DFT results

formula & symmetry & case & theory & remark & result \\
\hline
LaTaO$_4$ & P2/c & - & PBE & - & mass per unit volume 7.554 g/cm^3; mean nearest-neighbor separation 2.018 Å; lattice constant a 5.343 Å; b-axis length 5.771 Å; cell length c 5.511 Å; β angle of the conventional unit cell 96.77 degrees \\
Hf$_2$VSe$_6$ & - & two-dimensional crystal & LDA & - & electron work function 5.80 eV \\
Mg2HgZnO4 & Amm2 & (010) surface, 15.9 Å film & PBE+D3 & doubtful: it includes the strain energy of another functional's geometry & surface energy σ 0.92 J m⁻² \\
ScTaO$_4$ & P2$_1$ & - & MACE-MPA-0 (machine-learned potential) & - & G$_H$ 93.44 GPa; Young's modulus (Voigt–Reuss–Hill average) 243.1 GPa; highest Γ-point phonon frequency of the simulation cell 792.4 cm^-1; isotropic Poisson ratio (VRH) 0.301; v$_L$ (polycrystal) 6.766 km/s; polycrystalline transverse sound velocity 3.611 km/s \\
MoS$_2$ & - & bismuth atom occupying a molybdenum lattice site in a sheet, 1 out of 12 & LDA & - & electron work function 5.89 eV \\
Ge$_3$C & R3m & neutral germanium vacancy (next to 1 C), in the germanium-rich limit, using a cell of 28 atoms & r2SCAN & doubtful: it includes the strain energy of another functional's geometry & ΔE$_f$ 0.72 eV \\
ordered Sn$_{0.5}$Si$_{0.5}$C & P3m1 & bismuth atom occupying a tin lattice site (site 3 of 3), 16.7% Bi doping & r2SCAN & - & total magnetic moment per cell 1 μ_B; highest spin magnetic moment among all atomic sites 0.410 μ_B \\
ScGa$_2$Al$_3$N$_6$ & C2/m & (010)-oriented surface, 4.5 Å thick film & PBE & - & surface energy σ 2.78 J m⁻² \\